DFT results

low-cristobalite SiO2(101) (single-silanol coverage: 4.9 nm⁻²), band of the O-H stretch of weakly hydrogen-bonded OH bonded to Si (2 modes per cell) at the reacting site before the step Mo(CO)6 → Mo(CO)5* + CO, simulation cell of 1.6 nm² by rev-vdW-DF2 (remark: not checked against measurements) -> per-cell infrared absorption intensity for light polarized normal to the surface 32 km/mol
otherwise H-covered Si(110), band of the umbrella of SiH3 bonded to Si (one mode per cell) at the reacting site before the step SiH3* → SiH* + H2(g) (at two bonded surface atoms (Si-SiH3 and Si-H)), 1.3 nm² cell by r²SCAN+rVV10 (remark: not checked against measurements; this method's intensities are noisy on Si and Ge, and weak ones by twofold or more) -> per-cell infrared absorption intensity for light polarized normal to the surface 98 km/mol